Simulation summary

scalar-relativistic r²SCAN gives a neutral Cr atom interacting with a neutral Sn atom in vacuum (lowest electronic state found, spin-unrestricted) a net unpaired electron count at an internuclear distance of 0.8 Å of 0.00, a net unpaired electron count at an internuclear distance of 0.9 Å of 0.00 and a net unpaired electron count at an internuclear distance of 1.3 Å of 4.
scalar-relativistic r²SCAN predicts that a neutral Al atom interacting with a neutral Sc atom in vacuum (lowest electronic state found, spin-unrestricted) has a net unpaired electron count at an internuclear distance of 0.45 Å of 0.00, a net unpaired electron count at an internuclear distance of 0.5 Å of 0.00, a net unpaired electron count at an internuclear distance of 0.6 Å of 0.00, a net unpaired electron count at an internuclear distance of 0.7 Å of 0.00, a net unpaired electron count at an internuclear distance of 0.8 Å of 0.00 and a net unpaired electron count at an internuclear distance of 0.9 Å of 4.
scalar-relativistic ωB97M-V predicts that a neutral Rh atom interacting with a neutral Hg atom in vacuum (lowest electronic state found, spin-unrestricted) (remark: unlike r2SCAN's) has a net unpaired electron count at an internuclear distance of 0.45 Å of 3, a net unpaired electron count at an internuclear distance of 1.1 Å of 3 and a net unpaired electron count at an internuclear distance of 2.6 Å of 1.
scalar-relativistic r²SCAN gives a neutral He atom interacting with a neutral Cs atom in vacuum (lowest electronic state found, spin-unrestricted) a net unpaired electron count at an internuclear distance of 0.15 Å of 1, a net unpaired electron count at an internuclear distance of 0.2 Å of 1, a net unpaired electron count at an internuclear distance of 0.25 Å of 1, a net unpaired electron count at an internuclear distance of 0.3 Å of 1, a net unpaired electron count at an internuclear distance of 0.35 Å of 1 and a net unpaired electron count at an internuclear distance of 0.4 Å of 1.
scalar-relativistic Hartree-Fock gives an isolated pair of neutral Fe and Mo atoms (lowest electronic state found, spin-unrestricted) (remark: unlike r2SCAN's) a net unpaired electron count at an internuclear distance of 0.5 Å of 2, a net unpaired electron count at an internuclear distance of 1 Å of 0.00 and a net unpaired electron count at an internuclear distance of 1.5 Å of 0.00.
scalar-relativistic LDA gives a neutral Zn atom interacting with a neutral Lu atom in vacuum (lowest electronic state found, spin-unrestricted) (remark: unlike r2SCAN's) a net unpaired electron count at an internuclear distance of 0.4 Å of 1, a net unpaired electron count at an internuclear distance of 0.45 Å of 1 and a net unpaired electron count at an internuclear distance of 2 Å of 1.
scalar-relativistic r²SCAN gives a neutral Te atom interacting with a neutral Tl atom in vacuum (lowest electronic state found, spin-unrestricted) a net unpaired electron count at an internuclear distance of 1.6 Å of 1, a net unpaired electron count at an internuclear distance of 1.8 Å of 1, a net unpaired electron count at an internuclear distance of 2 Å of 1, a net unpaired electron count at an internuclear distance of 2.2 Å of 1 and a net unpaired electron count at an internuclear distance of 2.4 Å of 1.
scalar-relativistic r²SCAN predicts that a neutral V atom interacting with a neutral Au atom in vacuum (lowest electronic state found, spin-unrestricted) has a net unpaired electron count at an internuclear distance of 1.3 Å of 4, a net unpaired electron count at an internuclear distance of 1.4 Å of 4, a net unpaired electron count at an internuclear distance of 1.5 Å of 4, a net unpaired electron count at an internuclear distance of 1.6 Å of 4, a net unpaired electron count at an internuclear distance of 1.8 Å of 4 and a net unpaired electron count at an internuclear distance of 2 Å of 4.
scalar-relativistic MP2 predicts that an isolated pair of neutral F and Zr atoms (lowest electronic state found, spin-unrestricted) (remark: unlike r2SCAN's) has a net unpaired electron count at an internuclear distance of 1.1 Å of 1, a net unpaired electron count at an internuclear distance of 1.2 Å of 1, a net unpaired electron count at an internuclear distance of 1.5 Å of 1 and a net unpaired electron count at an internuclear distance of 1.6 Å of 1.
scalar-relativistic r²SCAN predicts that an isolated pair of neutral Be and Ne atoms (lowest electronic state found, spin-unrestricted) has a net unpaired electron count at an internuclear distance of 0.05 Å of 2, a net unpaired electron count at an internuclear distance of 0.07 Å of 0.00, a net unpaired electron count at an internuclear distance of 0.1 Å of 0.00, a net unpaired electron count at an internuclear distance of 0.125 Å of 0.00, a net unpaired electron count at an internuclear distance of 0.15 Å of 0.00 and a net unpaired electron count at an internuclear distance of 0.2 Å of 2.
scalar-relativistic r²SCAN predicts that an isolated pair of neutral Mg and Zn atoms (lowest electronic state found, spin-unrestricted) has a net unpaired electron count at an internuclear distance of 0.5 Å of 2, a net unpaired electron count at an internuclear distance of 0.6 Å of 2, a net unpaired electron count at an internuclear distance of 0.7 Å of 4, a net unpaired electron count at an internuclear distance of 0.9 Å of 2, a net unpaired electron count at an internuclear distance of 1 Å of 2 and a net unpaired electron count at an internuclear distance of 1.1 Å of 2.
scalar-relativistic r²SCAN predicts that a neutral Li atom interacting with a neutral Y atom in vacuum (lowest electronic state found, spin-unrestricted) (remark: spin-contaminated, so the true ground state's may differ) has a net unpaired electron count at an internuclear distance of 2 Å of 2, a net unpaired electron count at an internuclear distance of 2.2 Å of 2 and a net unpaired electron count at an internuclear distance of 2.4 Å of 2.
scalar-relativistic r²SCAN gives a neutral Cu atom interacting with a neutral La atom in vacuum (lowest electronic state found, spin-unrestricted) a net unpaired electron count at an internuclear distance of 0.45 Å of 4, a net unpaired electron count at an internuclear distance of 0.5 Å of 4, a net unpaired electron count at an internuclear distance of 0.6 Å of 4, a net unpaired electron count at an internuclear distance of 0.7 Å of 2, a net unpaired electron count at an internuclear distance of 0.8 Å of 2 and a net unpaired electron count at an internuclear distance of 0.9 Å of 2.
scalar-relativistic r²SCAN gives a neutral Ne atom interacting with a neutral Mg atom in vacuum (lowest electronic state found, spin-unrestricted) (remark: spin-contaminated, so the true ground state's may differ) a net unpaired electron count at an internuclear distance of 0.1 Å of 2.
scalar-relativistic r²SCAN predicts that an isolated pair of neutral Re and Hg atoms (lowest electronic state found, spin-unrestricted) has a net unpaired electron count at an internuclear distance of 2.8 Å of 5.
scalar-relativistic r²SCAN gives an isolated pair of neutral Be and Sn atoms (lowest electronic state found, spin-unrestricted) a net unpaired electron count at an internuclear distance of 0.4 Å of 0.00, a net unpaired electron count at an internuclear distance of 0.45 Å of 0.00, a net unpaired electron count at an internuclear distance of 0.5 Å of 0.00, a net unpaired electron count at an internuclear distance of 0.6 Å of 2, a net unpaired electron count at an internuclear distance of 0.7 Å of 2 and a net unpaired electron count at an internuclear distance of 0.8 Å of 2.
scalar-relativistic r²SCAN gives a neutral Ba atom interacting with a neutral Hf atom in vacuum (lowest electronic state found, spin-unrestricted) a net unpaired electron count at an internuclear distance of 1.8 Å of 4, a net unpaired electron count at an internuclear distance of 2 Å of 4, a net unpaired electron count at an internuclear distance of 2.2 Å of 4, a net unpaired electron count at an internuclear distance of 2.4 Å of 4 and a net unpaired electron count at an internuclear distance of 2.6 Å of 4.
scalar-relativistic r²SCAN predicts that a neutral Ga atom interacting with a neutral Rh atom in vacuum (lowest electronic state found, spin-unrestricted) (remark: spin-contaminated, so the true ground state's may differ) has a net unpaired electron count at an internuclear distance of 0.3 Å of 0.00.
scalar-relativistic r²SCAN gives a neutral Sb atom interacting with a neutral Ir atom in vacuum (lowest electronic state found, spin-unrestricted) a net unpaired electron count at an internuclear distance of 1.6 Å of 0.00, a net unpaired electron count at an internuclear distance of 1.8 Å of 0.00, a net unpaired electron count at an internuclear distance of 2 Å of 0.00 and a net unpaired electron count at an internuclear distance of 2.2 Å of 0.00.
scalar-relativistic r²SCAN predicts that a neutral Y atom interacting with a neutral Os atom in vacuum (lowest electronic state found, spin-unrestricted) has a net unpaired electron count at an internuclear distance of 1.5 Å of 1, a net unpaired electron count at an internuclear distance of 1.6 Å of 1, a net unpaired electron count at an internuclear distance of 1.8 Å of 1 and a net unpaired electron count at an internuclear distance of 2 Å of 1.
scalar-relativistic r²SCAN predicts that an isolated pair of neutral K and Ga atoms (lowest electronic state found, spin-unrestricted) has a net unpaired electron count at an internuclear distance of 1.1 Å of 2, a net unpaired electron count at an internuclear distance of 1.2 Å of 2, a net unpaired electron count at an internuclear distance of 1.3 Å of 2, a net unpaired electron count at an internuclear distance of 1.4 Å of 2, a net unpaired electron count at an internuclear distance of 1.5 Å of 2 and a net unpaired electron count at an internuclear distance of 1.6 Å of 2.
scalar-relativistic r²SCAN gives a neutral Ti atom interacting with a neutral Mo atom in vacuum (lowest electronic state found, spin-unrestricted) a net unpaired electron count at an internuclear distance of 0.6 Å of 0.00, a net unpaired electron count at an internuclear distance of 0.7 Å of 0.00, a net unpaired electron count at an internuclear distance of 0.8 Å of 0.00, a net unpaired electron count at an internuclear distance of 0.9 Å of 0.00, a net unpaired electron count at an internuclear distance of 1 Å of 0.00 and a net unpaired electron count at an internuclear distance of 1.1 Å of 0.00.
scalar-relativistic MP2 predicts that a neutral Zr atom interacting with a neutral Xe atom in vacuum (lowest electronic state found, spin-unrestricted) (remark: unlike r2SCAN's) has a net unpaired electron count at an internuclear distance of 0.6 Å of 2, a net unpaired electron count at an internuclear distance of 1 Å of 0.00, a net unpaired electron count at an internuclear distance of 1.1 Å of 0.00, a net unpaired electron count at an internuclear distance of 1.3 Å of 0.00, a net unpaired electron count at an internuclear distance of 1.4 Å of 2 and a net unpaired electron count at an internuclear distance of 1.5 Å of 2.
scalar-relativistic r²SCAN gives a neutral Sn atom interacting with a neutral Te atom in vacuum (lowest electronic state found, spin-unrestricted) a net unpaired electron count at an internuclear distance of 0.9 Å of 0.00, a net unpaired electron count at an internuclear distance of 1 Å of 0.00, a net unpaired electron count at an internuclear distance of 1.1 Å of 0.00, a net unpaired electron count at an internuclear distance of 1.2 Å of 0.00, a net unpaired electron count at an internuclear distance of 1.3 Å of 0.00 and a net unpaired electron count at an internuclear distance of 1.4 Å of 0.00.
scalar-relativistic r²SCAN predicts that a neutral Al atom interacting with a neutral Sn atom in vacuum (lowest electronic state found, spin-unrestricted) has a net unpaired electron count at an internuclear distance of 2 Å of 1, a net unpaired electron count at an internuclear distance of 2.2 Å of 3 and a net unpaired electron count at an internuclear distance of 2.4 Å of 3.
scalar-relativistic r²SCAN gives a neutral Rb atom interacting with a neutral Te atom in vacuum (lowest electronic state found, spin-unrestricted) a net unpaired electron count at an internuclear distance of 0.7 Å of 1, a net unpaired electron count at an internuclear distance of 0.8 Å of 1, a net unpaired electron count at an internuclear distance of 0.9 Å of 1, a net unpaired electron count at an internuclear distance of 1 Å of 1, a net unpaired electron count at an internuclear distance of 1.1 Å of 1 and a net unpaired electron count at an internuclear distance of 1.2 Å of 1.
scalar-relativistic PBE0 predicts that an isolated pair of neutral Kr and La atoms (lowest electronic state found, spin-unrestricted) (remark: unlike r2SCAN's) has a net unpaired electron count at an internuclear distance of 1.2 Å of 1, a net unpaired electron count at an internuclear distance of 1.6 Å of 1, a net unpaired electron count at an internuclear distance of 3 Å of 1, a net unpaired electron count at an internuclear distance of 3.25 Å of 1 and a net unpaired electron count at an internuclear distance of 3.5 Å of 1.
scalar-relativistic r²SCAN predicts that a neutral Sb atom interacting with a neutral Tl atom in vacuum (lowest electronic state found, spin-unrestricted) has a net unpaired electron count at an internuclear distance of 1 Å of 0.00, a net unpaired electron count at an internuclear distance of 1.1 Å of 0.00, a net unpaired electron count at an internuclear distance of 1.2 Å of 0.00, a net unpaired electron count at an internuclear distance of 1.3 Å of 0.00, a net unpaired electron count at an internuclear distance of 1.4 Å of 0.00 and a net unpaired electron count at an internuclear distance of 1.5 Å of 0.00.
scalar-relativistic r²SCAN gives a neutral Si atom interacting with a neutral Te atom in vacuum (lowest electronic state found, spin-unrestricted) (remark: spin-contaminated, so the true ground state's may differ) a net unpaired electron count at an internuclear distance of 0.4 Å of 0.00.
scalar-relativistic Hartree-Fock gives a neutral Na atom interacting with a neutral Cs atom in vacuum (lowest electronic state found, spin-unrestricted) (remark: unlike r2SCAN's) a net unpaired electron count at an internuclear distance of 0.4 Å of 4, a net unpaired electron count at an internuclear distance of 0.9 Å of 2 and a net unpaired electron count at an internuclear distance of 1 Å of 2.
scalar-relativistic r²SCAN gives a neutral Zr atom interacting with a neutral Te atom in vacuum (lowest electronic state found, spin-unrestricted) a net unpaired electron count at an internuclear distance of 1.5 Å of 4, a net unpaired electron count at an internuclear distance of 1.6 Å of 4, a net unpaired electron count at an internuclear distance of 1.8 Å of 2, a net unpaired electron count at an internuclear distance of 2 Å of 2, a net unpaired electron count at an internuclear distance of 2.2 Å of 2 and a net unpaired electron count at an internuclear distance of 2.4 Å of 2.
scalar-relativistic MP2 gives a neutral As atom interacting with a neutral Re atom in vacuum (lowest electronic state found, spin-unrestricted) (remark: unlike r2SCAN's) a net unpaired electron count at an internuclear distance of 1.4 Å of 2, a net unpaired electron count at an internuclear distance of 1.5 Å of 2, a net unpaired electron count at an internuclear distance of 1.6 Å of 2, a net unpaired electron count at an internuclear distance of 2 Å of 0.00 and a net unpaired electron count at an internuclear distance of 2.2 Å of 0.00.